When Mo3ReS8 (Imm2) (+1% biaxial strain in the (010) plane) is calculated with r2SCAN+D3(BJ), the atomic volume is 18.1 Å^3/atom.